Simulation summary

| compound | system | functional | remark | phonon frequency at 50% thermal conductivity accumulation [THz] | phonon mean free path (MFP) at which cumulative κ reaches 50% of the total [nm] |
|---|---|---|---|---|---|
| 4H-carborundum | Cu dopant on a Si site, polytype 4H, site Si(h), charge state 0, 3 unpaired e⁻, defect conc. 1E20/cm³, temp. 300 K, relaxation-time approx. | HSE06 (partly with r2SCAN force constants) + T-matrix and Boltzmann transport | the same calculation in r2SCAN missed its lab check; leaves out scattering by the defect's spin or reorientation; from a small supercell, whose images affect the defect strongly | 2.6 | 1900 |